DFT results

silicon dangling bond (three carbon neighbors) with added sulfur near the interface between SiO2 and the polar faces of 4H-SiC, 0.8 Å into the 4H-SiC from its (0001) silicon-face interface with SiO2 (interface 1) / TASK (remark: one site in one model; a lower structure may be missing; the passivant also bonds to other atoms; its rebonding leaves an atom further out short of a bond; the same calculation in HSE06 missed its lab check) / thermodynamic charge-state transition energy (0/-1) measured from the valence band top of 4H-SiC: 0.90 eV